According to r²SCAN+rVV10, CuO5SbZr (P21/c) has an E_f of -2.14 eV atom⁻¹.
According to r²SCAN+rVV10, sulfur (R-3) has a magnetization M of 0.00 μB/atom.
At the r2SCAN meta-GGA level, a (211)-oriented Fe9Si surface (I41/a) shows a work function φ of 3.82 eV.
At the r2SCAN meta-GGA level, HgLiNaO2 (Cccm) shows a magnetization M of 0.00 μB/atom.